crystal  symmetry  system  theory  remark  theoretical bandgap energy [eV]  expt.
Ta2RuSi2  C2/m  (001) surface, 7.9 Å film  r2SCAN  -  0.00  -
Al2 Nb1 Ni8 Ta1  No. 115  -  HSE06  -  0.00  -
Ti2Co  -  (001) film, about 10 Å thick ({100} on the underlying cubic axes), with Zr for the outermost Ti  HSE06  -  0.00  -
Hf2MnRh  P4/mmm  -  PBEsol  -  0.00  -
Au2 Ni4 Sn7 (100)  No. 12  13.2 Å thick  optPBE-vdW  -  0.00  -
B1 Ga1 Nb2  No. 194  -  optB88-vdW  -  0.00  -
P1 V3  No. 223  -  optB88-vdW  -  0.00  -
Nb4W3Mo4  -  (110) film, about 9 Å thick (on the ordered crystal's own axes)  HSE06  -  0.00  -
SnPO3F (tin(II) monofluorophosphate)  No. 14  freestanding sheet, layer count 2  HSE06  -  4.73  -
ScTeI  P3m1  sheet, 4 layers  LDA  doubtful: the gap is so narrow that the bands may be crossed or inverted  0.07  -
HfWO4  I41md  (100) surface, 10.2 Å film  HSE06  -  0.00  -
Ge1 Sc1 Se3  No. 36  freestanding sheet, layer count 2  HSE06  -  0.00  -
Be3 Hg1 S4  No. 215  -  DD-r2SCANH  -  3.83  -
Al1 Au1 Ti1 (11-20)  No. 187  10.9 Å thick  HSE06  -  0.00  -
Cu2 In1 Sn1  No. 59  -  HSE06  -  0.00  -
Ge1 Si1 (100)  No. 51  7.8 Å thick hydrogen-passivated film  HSEsol+SOC  -  1.69  Si0.5Ge0.5 (alloy, amorphous): optical gap = 1.43 eV (film, hydrogenated a-Si,Ge:H, about 50 at.% Ge, magnetron sputtered, Tauc plot)